| Formula | Space group | Functional | Refractive indices for light polarised (along a) | Refractive indices for light polarised (along b) | Refractive indices for light polarised (along c) |
|---|---|---|---|---|---|
| InGaP2S8 | P222 | DFT (r2SCAN) | 2.066 | 2.042 | 1.928 |